{"compound": "K2AuAs", "space_group": "Cmcm, #63", "method": "PBEsol", "remark": "without LO-TO splitting", "highest zone-center phonon frequency [cm-1]": 215}